Computed values

Crystal  Space group  Case  Theory  Remark  Result
BaSrHfNbO6  P4/nmm  -  PBE  -  density of states within about 0.4 eV of the Fermi level 0.235 states/eV per atom; energy relative to the F-43m order -3.440 meV/atom
Ni8In3Bi  P-6m2  at 6 gigapascals  PBE  -  density of states within about 0.4 eV of the Fermi level 0.698 states/eV per atom
TaW2MoSe8  P3m1  -1.2% biaxial strain in the (0001) plane  GFN1-xTB (tight binding)  -  density of states within about 0.4 eV of the Fermi level 0.304 states/eV per atom; energy relative to the unstrained cell 3.197 meV/atom; mean in-plane stress, positive in tension -2.225 GPa
MoSb2  Pnnm  -  WC  -  density of states within about 0.4 eV of the Fermi level 0.893 states/eV per atom
SnHf2MoS8  P3m1  -  LDA  -  density of states within about 0.4 eV of the Fermi level 0.230 states/eV per atom
NbW2TiSe8  P3m1  -  PBE  -  density of states within about 0.4 eV of the Fermi level 0.334 states/eV per atom
Ti3Rh5  Pbam  -  LDA  -  density of states within about 0.4 eV of the Fermi level 0.523 states/eV per atom
GeSnSe4  Imma  -  PBEsol  doubtful  density of states within about 0.4 eV of the Fermi level 0.320 states/eV per atom
ZrTa2C3  P2_1/m  uniaxial strain ∥ [001]: +1%  r2SCAN+rVV10  -  density of states within about 0.4 eV of the Fermi level 0.275 states/eV per atom
SnP2  Pa-3  -  PBE+D3(BJ)  -  density of states within about 0.4 eV of the Fermi level 0.230 states/eV per atom
Fe2CoNiB4  Pm  -  revTPSS  -  density of states within about 0.4 eV of the Fermi level 0.512 states/eV per atom; spin polarisation near the Fermi level -34.02 %; largest spin moment on one atom 0.913 μB
E-phase TiNiSi  -  -  SCAN  -  density of states within about 0.4 eV of the Fermi level 0.453 states/eV per atom
TaNb5As2P4  Imm2  uniaxial strain ∥ [001]: +1%  rev-vdW-DF2  -  density of states within about 0.4 eV of the Fermi level 0.281 states/eV per atom
HfNbTi2O8  Pm  -  RPBE  doubtful  density of states within about 0.4 eV of the Fermi level 0.325 states/eV per atom; spin polarisation near the Fermi level 44.52 %
TiTa5Al2C4  P3m1  -2.4% uniaxial strain along [11-20]  r2SCAN  -  density of states within about 0.4 eV of the Fermi level 0.254 states/eV per atom
LuFe6Ge3Si3  P-6m2  alternating spin-up and spin-down (0001) planes  r2SCAN  -  density of states within about 0.4 eV of the Fermi level 0.453 states/eV per atom; largest spin moment on one atom 2.261 μB
PtIr7Ge7Si  Cm  -  PBE  -  density of states within about 0.4 eV of the Fermi level 0.376 states/eV per atom
W2GeSi3  I41md  +2% uniaxial strain along [001], other dimensions held  r2SCAN  -  density of states within about 0.4 eV of the Fermi level 0.142 states/eV per atom; energy relative to the unstrained cell 8.490 meV/atom; uniaxial stress, positive in tension 9.578 GPa
TaW3S8  Cm  biaxial ε∥ = +2%, (100) plane  PBE+D3(BJ)  doubtful  density of states within about 0.4 eV of the Fermi level 0.216 states/eV per atom
Hf3Co2Si3  Cmcm  -  LDA  -  density of states within about 0.4 eV of the Fermi level 0.720 states/eV per atom
Nb3HfO8  Immm  -  PBE  -  density of states within about 0.4 eV of the Fermi level 0.306 states/eV per atom
HfCo6Ge4Si2  P-6m2  +2% (11-20) biaxial strain, out-of-plane dimension fixed  PBEsol  -  density of states within about 0.4 eV of the Fermi level 0.730 states/eV per atom; energy relative to the unstrained cell 15.12 meV/atom; mean in-plane stress, positive in tension 9.428 GPa
rock-salt zirconium nitride  -  -  PBE  -  density of states within about 0.4 eV of the Fermi level 0.316 states/eV per atom
TaW2Mo2C5  P3m1  [0001]–[1-100] shear strain: +4.5%  r2SCAN  -  density of states within about 0.4 eV of the Fermi level 0.278 states/eV per atom; energy relative to the unstrained cell 15.99 meV/atom; shear stress 10.60 GPa